Calculated properties

| Formula | Space group | Theory | Result |
|---|---|---|---|
| Rb2MnFeCl6 | Immm | r²SCAN+U+rVV10 | effective mass of holes in the c direction 4.0 m_0; hole effective mass along the a axis 6.3 m_0; hole effective mass along the b axis 8.9 m_0 |
| FrCuBr2 | P42/m, No. 84 | r²SCAN+rVV10 | effective hole mass parallel to the ab plane 27 m_0; effective mass of holes in the c direction 18 m_0 |
| Cs2NiAs2 | Cmcm, No. 63 | r²SCAN+rVV10 | effective mass of holes in the c direction 1.3 m_0; hole effective mass along the a axis 23 m_0 |
| SrYScTe4 | P2/m | r²SCAN+rVV10 | hole effective mass along the a axis 0.21 m_0; hole effective mass along the b axis 0.40 m_0; out-of-plane hole effective mass (⊥ ab) 1.2 m_0 |
| CaMgS2 | Cmcm, No. 63 | r2SCAN meta-GGA | effective mass of holes in the c direction 0.45 m_0; hole effective mass along the a axis 0.99 m_0; hole effective mass along the b axis 1.4 m_0 |
| PdSe6Br2 | P-1 | r²SCAN+rVV10 | effective mass of holes in a direction inclined at 13° to [110] 0.87 m_0; effective mass of holes in a direction inclined at 4° to [1−11] 1.1 m_0; effective mass of holes in a direction inclined at 27° to [10−1] 4.0 m_0 |
| SrZnF4 | P21/c, No. 14 | r2SCAN meta-GGA | hole effective mass along the b axis 3.3 m_0; effective mass of holes in a direction inclined at 8° to [101] 4.9 m_0; effective mass of holes in a direction inclined at 9° to [10−1] 7.9 m_0 |
| C13H14BrNO3 | C2, No. 5 | r²SCAN+rVV10 | hole effective mass along the b axis 5.7 m_0; hole effective mass at 13° from the c axis 8.3 m_0; hole eff. mass (13° from bc-plane normal) 28 m_0 |
| KLiSnCl6 | P-31c, No. 163 | r²SCAN+rVV10 | effective hole mass parallel to the ab plane 9.7 m_0; effective mass of holes in the c direction 22 m_0 |
| BiCrO4 | Cmmm, No. 65 | r²SCAN+U | effective mass of holes in the c direction 1.7 m_0; hole effective mass along the b axis 6.0 m_0; hole effective mass along the a axis 6.9 m_0 |
| Mn(OH)F | R3m, No. 160 | r²SCAN+U+rVV10 | effective hole mass parallel to the ab plane 11 m_0; effective mass of holes in the c direction 26 m_0 |
| barium fluorapatite (Ba5(PO4)3F) | - | r2SCAN meta-GGA | effective mass of holes in the c direction 4.0 m_0 |
| GaTeCl | Pnnm, No. 58 | r²SCAN+rVV10 | effective mass of holes in the c direction 0.20 m_0; hole effective mass along the a axis 0.89 m_0; hole effective mass along the b axis 2.7 m_0 |
| sodium orthothiosilicate (Na4SiS4) | P-421c, No. 114 | r2SCAN meta-GGA | effective hole mass parallel to the ab plane 1.9 m_0; effective mass of holes in the c direction 2.8 m_0 |
| Na6TeO6 | R-3 | r2SCAN meta-GGA | effective hole mass parallel to the ab plane 14 m_0; effective mass of holes in the c direction 23 m_0 |
| calcium metagermanate (CaGeO3) | C2/c, No. 15 | r2SCAN meta-GGA | effective mass of holes in a direction inclined at 12° to [101] 2.7 m_0; hole effective mass along the b axis 3.7 m_0; effective mass of holes in a direction inclined at 7° to [10−1] 3.9 m_0 |
| C4H6O7Sr | P21 | r²SCAN+rVV10 | hole effective mass along [101] 1.8 m_0; hole effective mass along the b axis 5.0 m_0 |
| Ba2CaAl2Sb4 | C2/m, No. 12 | r²SCAN+rVV10 | hole effective mass at 2° from the c axis 0.24 m_0; hole effective mass along the b axis 1.4 m_0; hole eff. mass (2° from bc-plane normal) 1.9 m_0 |
| GdSb3O9 | P21/m, No. 11 | r2SCAN meta-GGA | hole effective mass along the b axis 6.3 m_0 |
| CsTl2In3F12 | R-3m, No. 166 | r2SCAN meta-GGA | effective hole mass parallel to the ab plane 20 m_0 |
| Rb2MgBrCl3 | Immm | r²SCAN+rVV10 | hole effective mass along the b axis 0.96 m_0; hole effective mass along the a axis 1.2 m_0 |
| Li2V2Se3S | P3m1, No. 156 | r2SCAN meta-GGA | effective hole mass parallel to the ab plane 1.7 m_0 |
| CaMn2(PO4)2 | C2/c, No. 15 | r²SCAN+U | valence-band hole effective mass at an angle of 8° to a 24 m_0 |
| LiCrBr4 | P2/m, No. 10 | r²SCAN+U+rVV10 | hole effective mass along the b axis 0.59 m_0; valence-band hole effective mass at an angle of 20° to a 31 m_0 |